[optB86b-vdW] AcCl2H (No. 194): volumetric mass density = 5.10 g/cm³, energy relative to competing phases = 19 meV per atom
[r2SCAN meta-GGA] ordered Cs0.5Rb0.5Te (No. 187): volumetric mass density = 3.80 g/cm³, energy relative to competing phases = 7 meV per atom, cohesive energy = 2.54 eV/atom
[DFT (PBE)] Ge3In2La4Pt (No. 71): volumetric mass density = 7.56 g/cm³, energy relative to competing phases = 31 meV per atom, cohesive energy = 4.65 eV/atom, density of states at the Fermi energy = 0.85 per eV per atom
[r2SCAN meta-GGA] ullmannite-type BiIrSe: volumetric mass density = 12.49 g/cm³, energy relative to competing phases = -73 meV per atom [measured: density 12.82 g/cm³ (pyrite type, 298 K, ordered, X-ray density)]
[r2SCAN+U] Ca3Co3Fe2O12 (No. 230): volumetric mass density = 4.26 g/cm³, energy relative to competing phases = 32 meV per atom
[r2SCAN meta-GGA] La4NiPtSb4 (No. 187): volumetric mass density = 7.47 g/cm³, energy relative to competing phases = 33 meV per atom, cohesive energy = 4.91 eV/atom, density of states at the Fermi energy = 0.12 per eV per atom
[DFT (PBEsol)] B2F2O3Pb (No. 45): volumetric mass density = 6.04 g/cm³
[r2SCAN meta-GGA] CNV2 (No. 194): volumetric mass density = 5.99 g/cm³, energy relative to competing phases = 148 meV per atom, cohesive energy = 6.27 eV/atom, density of states at the Fermi energy = 0.50 per eV per atom
[r2SCAN meta-GGA] O4RbRu (No. 88): volumetric mass density = 3.71 g/cm³, energy relative to competing phases = -15 meV per atom, cohesive energy = 4.29 eV/atom
[r2SCAN meta-GGA] CuGaMnNi3 (No. 5): volumetric mass density = 8.70 g/cm³, cohesive energy = 4.17 eV/atom, density of states at the Fermi energy = 0.409 per eV per atom
[r2SCAN+U] F4MnOSr (No. 11): volumetric mass density = 4.56 g/cm³, energy relative to competing phases = 77 meV per atom
[r2SCAN meta-GGA] Ac2LaNiO6 (No. 10): volumetric mass density = 7.83 g/cm³, energy relative to competing phases = 88 meV per atom, cohesive energy = 6.24 eV/atom